Computed values

Task: estimate the PBEsol+DMFT result for CrF6La(001) (Fm-3m, #225) (d_slab = 8.4 Å).
Answer: largest lasting moment of a d shell in the paramagnet 2.924 μB and largest instantaneous moment of a d shell 3.008 μB

Task: estimate the PBEsol+DMFT result for Co4MoPt (F-43m, #216).
Answer: largest lasting moment of a d shell in the paramagnet 0.572 μB and largest instantaneous moment of a d shell 1.822 μB

Task: estimate the PBEsol+DMFT result for the neutral S vacancy (Vac(S)) (next to 2 Re and 1 V) in MoReS8V2 (Pmm2, #25) (24 atoms per supercell).
Answer: largest lasting moment of a d shell in the paramagnet 0.273 μB and largest instantaneous moment of a d shell 1.803 μB

Task: estimate the PBEsol+DMFT result for Mg substituting for Zn in Mn2RuZnN (P4/mmm) (1 in 8).
Answer: largest lasting moment of a d shell in the paramagnet 2.397 μB and largest instantaneous moment of a d shell 2.882 μB

Q: What does PBEsol+DMFT give for ordered MoVS3.5Se0.5 (P3m1, #156)?
A: The largest lasting moment of a d shell in the paramagnet is 0.495 μB and the largest instantaneous moment of a d shell is 1.832 μB.

Q: What does PBEsol+DMFT give for Te replacing S (Te(S)) (next to 1 Cu and 3 Ti) in CrCu2S8Ti3 (R-3m, #166) (on 1 of 16 sublattice sites) (remark: not the ground state)?
A: The largest lasting moment of a d shell in the paramagnet is 3.293 μB and the largest instantaneous moment of a d shell is 3.503 μB.

Q: What does PBEsol+DMFT give for Al2BRh6(111) (Fm-3m, #225) (d_slab = 4.5 Å)?
A: The largest lasting moment of a d shell in the paramagnet is 0.185 μB, the largest instantaneous moment of a d shell is 1.232 μB and the mass enhancement of the quasiparticles is 1.264.

Task: estimate the PBEsol+DMFT result for Mo replacing W (Mo(W)) (next to 8 Al and 4 Co) in Al10CoCuW4 (P4/mmm, #123) (25% Mo doping).
Answer: largest lasting moment of a d shell in the paramagnet 1.242 μB and largest instantaneous moment of a d shell 1.706 μB

Q: What does PBEsol+DMFT give for Fe substituting for Mn in YMnCrSi2 (I-4m2) (1 in 5)?
A: The largest lasting moment of a d shell in the paramagnet is 2.655 μB and the largest instantaneous moment of a d shell is 3.174 μB.

Task: estimate the PBEsol+DMFT result for CoNi4Cu2 (C2/m).
Answer: largest lasting moment of a d shell in the paramagnet 1.168 μB, largest instantaneous moment of a d shell 1.697 μB and mass enhancement of the quasiparticles 2.509

Task: estimate the PBEsol+DMFT result for VPd5As (P4/mmm).
Answer: largest lasting moment of a d shell in the paramagnet 2.336 μB and largest instantaneous moment of a d shell 2.743 μB

Task: estimate the PBEsol+DMFT result for NiO3Pt (R-3, #148) (remark: not the ground state).
Answer: largest lasting moment of a d shell in the paramagnet 1.859 μB and largest instantaneous moment of a d shell 1.906 μB